Computed values

Task: estimate the r2SCAN result for HfMo3C4 (Cmmm).
Answer: density of states within about 0.2 eV of the Fermi level 0.524 states/eV per atom

Q: What does PBEsol+SOC give for D019 MoIr3?
A: The density of states within about 0.2 eV of the Fermi level is 0.615 states/eV per atom.

Task: estimate the OFR2 result for HfCrN (P4/nmm).
Answer: density of states within about 0.2 eV of the Fermi level 0.519 states/eV per atom

Q: What does SG4 give for Sr2Ir3Ag (R-3m)?
A: The density of states within about 0.2 eV of the Fermi level is 1.027 states/eV per atom.